Computed values

Within harmonic transition-state theory on rev-vdW-DF2, the reaction N2H4* → 2 NH2* on Ru(10-15) precovered with 2.4 Me-amd per nm² (1.69 nm² cell, Me-amd: N,N'-dimethylacetamidinate) (remark: this method missed its lab check on clean surfaces' barriers) is found to have a lg(k_fwd/s⁻¹) at 200 °C of 10.2, a lg(k_fwd/s⁻¹) at 300 °C of 10.7, a lg(k_fwd/s⁻¹) at 400 °C of 11.1 and a log10 kb (s⁻¹ per site, unit coverages) at 300 °C of -8.9.
the surface step TaF5* + Al* → TaF4* + AlF* on the Al-terminated Al3Ta(110) surface carrying 17.2 preadsorbed Al per nm² (simulation cell of 1.4 nm² in the surface plane) was studied in harmonic transition-state theory on r2SCAN+rVV10//rev-vdW-DF2 (remark: the same calculation in rev-vdW-DF2 missed its lab check on clean surfaces' barriers; the barrier may be too low, as DFT didn't follow the whole path; a lower minimum lies just before the saddle; DFT didn't follow the whole path; may be too fast, as any rise to the separated fragments isn't counted), where its lg(kf/s⁻¹) at 200 °C, site-normalised, unit coverages equals 7.5, its lg(kf/s⁻¹) at 300 °C, site-normalised, unit coverages equals 8.3 and its lg(kf/s⁻¹) at 400 °C, site-normalised, unit coverages equals 8.8.
Within DFT (PBEsol), randomly distributed Pt_Cu substitutional defects in tetragonal Al2 Cu1 in I4/mcm (2.9 defects per 100 lattice sites, i.e. 9% of the Cu sublattice) is found to have a density of states at the Fermi level of 0.34 states/(eV atom).
aqueous [Cr(C2H4NO2)2(H2O)2]⁺ (octahedral, quartet, ligand bound by 2 amine N and 2 carboxyl O; ligand, in any protonation state: glycinate) was studied in B3LYP-D4/C-PCM with no outer waters, where its O–H bond length of the H with the most positive partial charge equals 0.973 Å, its zero-point vibrational energy (ZPVE) equals 506.0 kJ mol⁻¹ and its number of atoms directly bonded to the chromium atom equals 6.
An O atom (bonded to 2 Ga and 1 Zn; 3.20 Å from the defect) at an O vacancy (charge +2; the missing O was bonded to 2 Ga and 1 Zn; nearest metals Zn at 2.6 Å, Zn at 3.0 Å, Ga at 3.1 Å, Ga at 3.2 Å and Ga at 3.6 Å) in amorphous Ga-Zn oxide (Ga:Zn = 2:1) was studied in r2SCAN meta-GGA (remark: not checked against measurements; a learned potential made the glass; without the cell's charged background, about 0.2 eV higher per unit of positive charge; with the core hole its sign may differ), where its initial-state O 1s core-level binding energy shift relative to the O average in the defect-free film equals 1.05 eV and its initial-state O 1s core-level binding energy shift relative to the same atom in the defect-free structure equals 0.29 eV.
a single Cl atom adsorbed on Re(0001) was studied in RPBE (remark: not checked against measurements), where its adsorption energy relative to the free atom (negative = bound) equals -3.403 eV.
Within DFT (PBEsol), the band of the bend of OH bonded to Si (mixed with the Si-O stretch of OH bonded to Si; the lower in wavenumber of 2 such; one mode per cell) at the reacting site after the step O-Hf(C5H5)(OH)2* + H2O → O-Hf(OH)3* + CpH (earlier: HfCp(NMe2)3 binds at O-H and loses NMe2 as HNMe2, then H2O replaces the grafted group's NMe2 with OH, releasing HNMe2 (twice)) on α-cristobalite SiO2(101) with 4.9 single silanols per nm² (1.6 nm² cell) (remark: not checked against measurements; the product may have lower forms) is found to have an infrared intensity I⊥ (per cell, field perpendicular to the surface plane) of 20 km/mol.
An O atom (bonded to Ru, and to Zn of the surface) of intact adsorbed RuO4 on fluorinated wurtzite-phase ZnO(10-10) carrying 11.9 F/nm² (adsorbed at an areal density of 0.75/nm²) was studied in r2SCAN on r2SCAN+rVV10 geometries (remark: the surface is metastable, as it has a lower form; less sure, as electrons probably drifted into a level that the hole pulls down), where its final-state partial charge on O from Bader analysis, including the charge of the core hole equals -0.51 e and its adsorbate's uptake of Bader electrons in response to core ionisation (overstates the charge transfer) equals 0.60.